When CsKBiF6 (P3m1) is calculated with hybrid DFT (HSE06) (remark: without LO-TO splitting), the highest optical phonon frequency at Γ is 479 cm^-1.

We ran MACE-MPA-0 (machine-learned potential) on SrNiGeZn2 (Cmcm) (remark: without LO-TO splitting) and found that its highest optical phonon frequency at Γ is 219 cm^-1.

We ran hybrid DFT (HSE06) on stannite-type Cu2ZnGeS4 ((001) in-plane biaxial strain of -0.5%) (remark: without LO-TO splitting) and found that its highest optical phonon frequency at Γ is 390 cm^-1.

We ran DFT (r2SCAN) on CsC2O2 (C2/m) (uniaxial [010] strain of +2.4%, laterally clamped) (remark: without LO-TO splitting) and found that its highest optical phonon frequency at Γ is 1784 cm^-1.

We ran GFN1-xTB (tight binding) on WTiS2Se2 (P-6m2) (remark: without LO-TO splitting) and found that its highest optical phonon frequency at Γ is 435 cm^-1.

When CaCd2ZnSe4 (R3m) is calculated with DFT-PBEsol (remark: without LO-TO splitting), the highest optical phonon frequency at Γ is 253 cm^-1.

We ran DFT-PBEsol on Al3BN2Sb2 (Cm) (remark: without LO-TO splitting) and found that its highest optical phonon frequency at Γ is 820 cm^-1.

When MgCdZn3Te5 (R3m) is calculated with PET-OMat-S+D3(BJ) (machine-learned potential) (remark: without LO-TO splitting), the highest optical phonon frequency at Γ is 287 cm^-1.

We ran DFT-PBEsol on Si2GeSn (Pmm2) (remark: without LO-TO splitting) and found that its highest optical phonon frequency at Γ is 444 cm^-1.

When ScGaN2 (Cm) is calculated with DFT (r2SCAN) (remark: without LO-TO splitting), the highest optical phonon frequency at Γ is 706 cm^-1.

When CsRb2At3 (P-3m1) is calculated with DFT-PBEsol (remark: without LO-TO splitting), the highest optical phonon frequency at Γ is 80 cm^-1.

We ran DFT-PBEsol on LiLaOS (P4/nmm) (remark: without LO-TO splitting) and found that its highest optical phonon frequency at Γ is 511 cm^-1.

When Li3SbTe4 (I-42m) is calculated with DFT (r2SCAN) (remark: without LO-TO splitting), the highest optical phonon frequency at Γ is 339 cm^-1.

We ran PET-OMAD-S (machine-learned potential) on Pd7Zn (I4/mmm) (remark: without LO-TO splitting) and found that its highest optical phonon frequency at Γ is 231 cm^-1.

When AlTe (Fm-3m) (-1.5% strain applied along the [001] axis) is calculated with DFT (LDA) (remark: without LO-TO splitting), the highest optical phonon frequency at Γ is 186 cm^-1.

We ran hybrid DFT (HSE06) on Rh3Ir (Pm-3m) (remark: without LO-TO splitting) and found that its highest optical phonon frequency at Γ is 237 cm^-1.

We ran hybrid DFT (HSE06) on Ti2ZrVGe2 (P-4m2) (remark: without LO-TO splitting) and found that its highest optical phonon frequency at Γ is 343 cm^-1.

We ran hybrid DFT (HSE06) on YAuAgIn (F-43m) (remark: without LO-TO splitting) and found that its highest optical phonon frequency at Γ is 158 cm^-1.

We ran DFT (r2SCAN) on MgSnBr6 (R-3) ((0001) in-plane biaxial strain of -1.5%) (remark: without LO-TO splitting) and found that its highest optical phonon frequency at Γ is 223 cm^-1.

We ran hybrid DFT (HSE06) on CrB-type YSi (remark: without LO-TO splitting) and found that its highest optical phonon frequency at Γ is 349 cm^-1.

When MgCdHgZnTe4 (Pm) is calculated with MACE-MPA-0 (machine-learned potential) (remark: without LO-TO splitting), the highest optical phonon frequency at Γ is 224 cm^-1.

When Cu7Si (Fm-3m) is calculated with DFT (LDA) (remark: without LO-TO splitting), the highest optical phonon frequency at Γ is 328 cm^-1.

We ran DFT (r2SCAN) on Ag3Sb (Pmmn) (+2.25% (010) biaxial strain, out-of-plane dimension fixed) (remark: without LO-TO splitting) and found that its highest optical phonon frequency at Γ is 126 cm^-1.

When Zr4GeSn3 (P-43m) is calculated with DFT (r2SCAN) (remark: without LO-TO splitting), the highest optical phonon frequency at Γ is 214 cm^-1.